rhombohedral LiTlSr2Br6 in R3 by r2SCAN+rVV10 -> mean Li Bader volume 4.2 Å^3, mean Tl Bader volume 32.5 Å^3, mean Sr Bader volume 19.8 Å^3, mean Br Bader volume 43.1 Å^3
triclinic C28H22N2Nd2O18 in P-1 by r2SCAN+rVV10 -> mean N Bader volume 11.8 Å^3, mean H Bader volume 4.5 Å^3, mean Nd Bader volume 15.6 Å^3, mean C Bader volume 9.2 Å^3, mean O Bader volume 15.7 Å^3
CeEuB8 in Cmmm by DFT-r2SCAN -> mean Ce Bader volume 18.0 Å^3, mean Eu Bader volume 16.4 Å^3, mean B Bader volume 8.9 Å^3
UFe3B2 in P6/mmm by DFT-r2SCAN -> mean U Bader volume 17.7 Å^3, mean Fe Bader volume 10.2 Å^3, mean B Bader volume 8.5 Å^3
AgAsSe in P21 by DFT-r2SCAN -> mean Ag Bader volume 21.4 Å^3, mean As Bader volume 24.5 Å^3, mean Se Bader volume 25.9 Å^3
monoclinic Na2Yb(CO3)2F in C2/c by DFT-r2SCAN -> mean Na Bader volume 9.0 Å^3, mean Yb Bader volume 11.8 Å^3, mean C Bader volume 3.2 Å^3, mean O Bader volume 15.8 Å^3, mean F Bader volume 15.6 Å^3
monoclinic La3RhIr in C2/m by DFT-r2SCAN -> mean La Bader volume 27.8 Å^3, mean Rh Bader volume 32.4 Å^3, mean Ir Bader volume 34.1 Å^3
CaPt3Al6 in P21/m by DFT-r2SCAN -> mean Ca Bader volume 13.6 Å^3, mean Pt Bader volume 37.5 Å^3, mean Al Bader volume 8.2 Å^3